Simulation summary

We ran PBEsol on HSE06 geometries on the N-H pair (N_O–H_i) in ferroelectric orthorhombic hafnia (charge -1, spin 1/2, on the O site with 3 Hf at a mean 2.10 Å, about C1 symmetry, nucleus: Hf with 7 O at 2.07 to 2.39 Å, 3.21 Å from the atom with the most spin) (remark: hardly checked against measurements for such a metal; this charge is never the stable one; the electron may be partly the host's own; the orbital term is left out, and may be large; the isotropic part lacks core polarization) and found that its ¹⁷⁷Hf Fermi contact hyperfine interaction is 3.02 MHz and its ¹⁷⁷Hf anisotropic hyperfine parameter b (A∥ = a + 2b) is 5.65 MHz.
When the W-Y pair (W_Hf–Y_Hf) in HfZrO4 (HZO) (No. 7) (polar orthorhombic phase, Hf and Zr in alternate (001) planes, charge 0, spin 1/2, about C1 symmetry, nucleus: Hf with 7 O at 2.08 to 2.22 Å, 3.75 Å from the atom with the most spin) is calculated with DD-PBE0 on HSE06 geometries (remark: hardly checked against measurements for such a metal; the isotropic part lacks core polarization), the ¹⁷⁷Hf Fermi contact hyperfine interaction is 1.64 MHz and the ¹⁷⁷Hf anisotropic hyperfine parameter b (A∥ = a + 2b) is 0.26 MHz.